Q: What does rev-vdW-DF2 give for CHCNH2 adsorbed on Al/Cu-terminated θ-CuAl2(101)?
A: The smallest bond length between C of the adsorbate and Al of the surface is 1.97 angstrom, the smallest bond length between C of the adsorbate and Cu of the surface is 2.14 angstrom, the C–H bond length in the adsorbate is 1.10 angstrom, the internal C-C bond length of the adsorbate is 1.40 angstrom, the C–N bond length in the adsorbate is 1.35 angstrom and the N–H bond length in the adsorbate is 1.02 angstrom.